crystal & symmetry & functional & mean density of states in a window of roughly ±0.2 eV centred on E$_F$ [states/eV per atom] \\
\hline
rhombohedral Na$_4$CuP$_2$ & R$\bar{3}$m, no. 166 & r2SCAN+rVV10 & 0.512 \\